Computed values

Q: What does vdW-DF-cx give for WSnS3Se (#156)?
A: The density of states within about 0.2 eV of the Fermi level is 0.282 states/eV per atom.

Q: What does vdW-DF-C09 give for FeCoPtNi (#25) (+0.8% uniaxial deformation along [010])?
A: The density of states within about 0.2 eV of the Fermi level is 1.034 states/eV per atom, the mean Fermi velocity is 2.762 10⁵ m/s, the spin polarisation near the Fermi level is -60.38 % and the largest spin moment on one atom is 2.724 μB.

Q: What does PBEsol give for InGa2N2Sb (#44)?
A: The density of states within about 0.2 eV of the Fermi level is 0.178 states/eV per atom.

Q: What does revPBE give for LaAg (Pm-3m)?
A: The density of states within about 0.2 eV of the Fermi level is 1.086 states/eV per atom and the mean Fermi velocity is 4.425 10⁵ m/s.

Q: What does PBE+rVV10L give for WFeB8 (#12)?
A: The density of states within about 0.2 eV of the Fermi level is 0.111 states/eV per atom.

Q: What does WC give for Ni4NbZrSi4 (#65)?
A: The density of states within about 0.2 eV of the Fermi level is 0.598 states/eV per atom.

Task: estimate the PBE result for MnIrPt4Al2 (#166).
Answer: density of states within about 0.2 eV of the Fermi level 0.586 states/eV per atom, spin polarisation near the Fermi level 6.89 % and largest spin moment on one atom 3.529 μB

Q: What does LDA (VWN) give for AuBiPF (#156)?
A: The density of states within about 0.2 eV of the Fermi level is 0.517 states/eV per atom and the mean Fermi velocity is 5.261 10⁵ m/s.